DFT results

F-covered monoclinic HfO2(-111), 18.3 F atoms/nm², reaction Hf(acac)* + F* + Hacac(g) → Hf(acac)2* + HF(g) at a top Hf atom (originally bonded to 6 F; already out on the surface, 6.3 Å from its lattice site), rebuilt surface, 1.31 nm² simulation cell
functional: r²SCAN+rVV10
remark: not checked against measurements; the surface has many rebuilt forms, and lower ones may exist; the surface is metastable, as it has a lower form
reaction energy of the ligand's uptake: -0.77 eV

six-coordinated surface site of GaF3(01-12), reaction Ga* + F* + Ga(NMe2)3(g) → Ga(NMe2)* + GaF(NMe2)2(g) at a top Ga atom (originally bonded to 6 F), 2.01 nm² surface cell
functional: r²SCAN+rVV10
remark: not checked against measurements; a state may be metastable
reaction energy of the ligand's uptake: -0.54 eV